Simulation summary

CsSb4Cl13 (#82)
functional: r2SCAN+rVV10
average net Bader charge per Cs atom: 0.90 e
average net Bader charge per Sb atom: 1.69 e
average net Bader charge per Cl atom: -0.59 e

Rh4Pb5 (#69)
functional: DFT-r2SCAN
average net Bader charge per Rh atom: -0.44 e
average net Bader charge per Pb atom: 0.35 e

BaSrIrO4 (#107)
functional: DFT-r2SCAN
average net Bader charge per Ba atom: 1.54 e
average net Bader charge per Sr atom: 1.61 e
average net Bader charge per Ir atom: 1.73 e
average net Bader charge per O atom: -1.22 e

LiSrScBr6 (#163)
functional: r2SCAN+rVV10
average net Bader charge per Li atom: 0.91 e
average net Bader charge per Sr atom: 1.61 e
average net Bader charge per Sc atom: 1.94 e
average net Bader charge per Br atom: -0.74 e

CaAu2P4 (#70)
functional: DFT-r2SCAN
average net Bader charge per Ca atom: 1.52 e
average net Bader charge per Au atom: -0.34 e
average net Bader charge per P atom: -0.21 e

MoCrNi6 (Fmmm)
functional: DFT-r2SCAN
average net Bader charge per Mo atom: 0.57 e
average net Bader charge per Cr atom: 0.76 e
average net Bader charge per Ni atom: -0.22 e

Ti3Ge (#221)
functional: DFT-r2SCAN
average net Bader charge per Ti atom: 0.63 e
average net Bader charge per Ge atom: -1.90 e

Ca2Pd3 (Immm)
functional: DFT-r2SCAN
average net Bader charge per Ca atom: 1.37 e
average net Bader charge per Pd atom: -0.92 e

Pt8Zn2Ga (#12)
functional: DFT-r2SCAN
average net Bader charge per Pt atom: -0.31 e
average net Bader charge per Zn atom: 0.74 e
average net Bader charge per Ga atom: 0.97 e

chalcopyrite cadmium silicon arsenide (#122)
functional: DFT-r2SCAN
average net Bader charge per Cd atom: 0.58 e
average net Bader charge per Si atom: 1.33 e
average net Bader charge per As atom: -0.96 e

C4H4ClCuN2S (#2)
functional: r2SCAN+rVV10
average net Bader charge per Cu atom: 0.62 e
average net Bader charge per C atom: 0.46 e
average net Bader charge per N atom: -1.32 e
average net Bader charge per H atom: 0.24 e
average net Bader charge per S atom: -0.08 e
average net Bader charge per Cl atom: -0.71 e

Y3Cu2Ga3 (Cmcm)
functional: DFT-r2SCAN
average net Bader charge per Y atom: 1.62 e
average net Bader charge per Cu atom: -0.87 e
average net Bader charge per Ga atom: -1.04 e

TlMnNpSe3 (P21/m)
functional: r2SCAN+rVV10
average net Bader charge per Tl atom: 0.59 e
average net Bader charge per Mn atom: 1.00 e
average net Bader charge per Np atom: 1.77 e
average net Bader charge per Se atom: -1.12 e

ordered Sr0.5Ca0.5Al2O4 (#44)
functional: DFT-r2SCAN
average net Bader charge per Sr atom: 1.68 e
average net Bader charge per Ca atom: 1.63 e
average net Bader charge per Al atom: 2.56 e
average net Bader charge per O atom: -1.69 e

Ce6CdSi2S14 (#143)
functional: DFT-r2SCAN
average net Bader charge per Ce atom: 1.93 e
average net Bader charge per Cd atom: 0.91 e
average net Bader charge per Si atom: 2.71 e
average net Bader charge per S atom: -1.28 e

Eu3In2P4 (Pnnm)
functional: r2SCAN+rVV10
average net Bader charge per Eu atom: 1.39 e
average net Bader charge per In atom: 0.75 e
average net Bader charge per P atom: -1.41 e

La11Ni4Si6 (#12)
functional: DFT-r2SCAN
average net Bader charge per La atom: 1.23 e
average net Bader charge per Ni atom: -0.90 e
average net Bader charge per Si atom: -1.67 e

Cr2CoNi9 (#123)
functional: DFT-r2SCAN
average net Bader charge per Cr atom: 0.83 e
average net Bader charge per Co atom: 0.25 e
average net Bader charge per Ni atom: -0.21 e

Zr2Ru3In (P4/mmm)
functional: DFT-r2SCAN
average net Bader charge per Zr atom: 1.58 e
average net Bader charge per Ru atom: -1.20 e
average net Bader charge per In atom: 0.46 e

ordered In0.5Al0.5N (#26)
functional: DFT-r2SCAN
average net Bader charge per In atom: 1.54 e
average net Bader charge per Al atom: 2.48 e
average net Bader charge per N atom: -2.01 e

Cs2CeBi2S6 (#12)
functional: r2SCAN+rVV10
average net Bader charge per Cs atom: 0.82 e
average net Bader charge per Ce atom: 1.96 e
average net Bader charge per Bi atom: 1.38 e
average net Bader charge per S atom: -1.06 e

YFe2Ga2B (#123)
functional: DFT-r2SCAN
average net Bader charge per Y atom: 1.68 e
average net Bader charge per Fe atom: 0.04 e
average net Bader charge per Ga atom: -0.46 e
average net Bader charge per B atom: -0.85 e

Er2Fe17C3 (#166)
functional: DFT-r2SCAN
average net Bader charge per Er atom: 1.71 e
average net Bader charge per Fe atom: 0.05 e
average net Bader charge per C atom: -1.43 e

KLuGeSe3 (#11)
functional: r2SCAN+rVV10
average net Bader charge per K atom: 0.82 e
average net Bader charge per Lu atom: 1.91 e
average net Bader charge per Ge atom: 0.56 e
average net Bader charge per Se atom: -1.10 e

CaFeSbO5 (C2/c)
functional: r2SCAN+U
average net Bader charge per Ca atom: 1.65 e
average net Bader charge per Fe atom: 1.84 e
average net Bader charge per Sb atom: 3.11 e
average net Bader charge per O atom: -1.32 e

Sr2IrSi2 (#12)
functional: DFT-r2SCAN
average net Bader charge per Sr atom: 1.30 e
average net Bader charge per Ir atom: -1.81 e
average net Bader charge per Si atom: -0.39 e

NiPtCu6 (P4/mmm)
functional: DFT-r2SCAN
average net Bader charge per Ni atom: -0.06 e
average net Bader charge per Pt atom: -0.69 e
average net Bader charge per Cu atom: 0.13 e

La2Ni9Sb (Cmmm)
functional: DFT-r2SCAN
average net Bader charge per La atom: 1.44 e
average net Bader charge per Ni atom: -0.30 e
average net Bader charge per Sb atom: -0.18 e

BaCu3S3 (#148)
functional: DFT-r2SCAN
average net Bader charge per Ba atom: 1.40 e
average net Bader charge per Cu atom: 0.54 e
average net Bader charge per S atom: -1.01 e

ScHf5Zn6 (#71)
functional: DFT-r2SCAN
average net Bader charge per Sc atom: 1.43 e
average net Bader charge per Hf atom: 1.06 e
average net Bader charge per Zn atom: -1.12 e

K2HgSe2 (#12)
functional: r2SCAN+rVV10
average net Bader charge per K atom: 0.81 e
average net Bader charge per Hg atom: 0.20 e
average net Bader charge per Se atom: -0.91 e

C16H40CuN14 (#87)
functional: r2SCAN+rVV10
average net Bader charge per Cu atom: 1.05 e
average net Bader charge per C atom: 0.10 e
average net Bader charge per N atom: -0.34 e
average net Bader charge per H atom: 0.05 e